Simulation summary

Compound; Space group; System; Theory; Remark; Heat of formation [eV/atom]; experiment
Pt3Zn2; P4/mmm, no. 123; -; LDA; doubtful: it includes the strain energy of another functional's geometry; -0.44; -
Cd6NiPtAu4; I4/mmm, no. 139; -; PBEsol; -; -0.15; -
Sc5ZrP6; C2/m, no. 12; -; HSE06; doubtful: it includes the strain energy of another functional's geometry; -1.70; -
Hf2FeCo6; C2/m, no. 12; -; PBEsol; -; -0.27; -
Au3InSb2; I4/mmm; -; MS-B86bl; doubtful: it includes the strain energy of another functional's geometry; -0.14; -
Sr8MgIn2; Immm; -; r2SCAN; -; -0.19; -
MgIn2Se2Te2; C2, no. 5; -; mBEEF; doubtful: it includes the strain energy of another functional's geometry; -0.71; -
CaPdAlSi2; I-4m2; -; LDA; doubtful: it includes the strain energy of another functional's geometry; -0.68; -
CaZrP; P4/nmm, no. 129; -; PET-OMAD-S (machine-learned potential); -; -1.01; -
Hf3Pd5; P4/mmm, no. 123; -; mBEEF; doubtful: it includes the strain energy of another functional's geometry; -0.88; -
Ni5In; Cmmm; -; r2SCAN; doubtful; 0.00; -
LaCo2P2; P4/nmm, no. 129; -; PET-OMat-S (machine-learned potential); -; -0.98; -
anti-bixbyite Mg3N2; -; -; SevenNet-0 (machine-learned potential); -; -0.79; formation enthalpy -461.1 kJ/mol (298 K)
Hf2TiRh3; P4/mmm; -; MS0; doubtful: it includes the strain energy of another functional's geometry; -0.88; -
AgTeCl6; Fm-3m, no. 225; -; HSE06; doubtful: it includes the strain energy of another functional's geometry; -0.43; -
ordered LaP0.5As0.5; P4/mmm, no. 123; -; r²SCAN-L; doubtful: it includes the strain energy of another functional's geometry; -1.77; -
ZrTi2SnSe8; C2/m, no. 12; two-dimensional structure, 1 layer thick; r²SCAN+D3(BJ); -; -1.01; -
wurtzite-stannite Ag2ZnGeS4; -; -; vdW-DF2; doubtful: it includes the strain energy of another functional's geometry; -0.42; Ag2ZnGeS4 (phase not stated): formation enthalpy -449.2 kJ/mol, or -0.582 eV/atom (298 K)
La2GaN3; C2/c; -; PET-OMat-S (machine-learned potential); -; -1.11; -
Y3Sb2Te; P-3m1; -; r²SCAN-L; doubtful: it includes the strain energy of another functional's geometry; -1.41; -
Nb3ReSe8; Cm; -; HSE06+D3(BJ); doubtful: it includes the strain energy of another functional's geometry; -0.87; -
KRuPb2O6; P21/c, no. 14; -; r2SCAN; doubtful; -1.22; -
V4C3Si; P63/mmc, no. 194; -; rSCAN; doubtful: it includes the strain energy of another functional's geometry; -0.60; -
Co5Pd2; C2/m, no. 12; -; r2SCAN; -; 0.03; -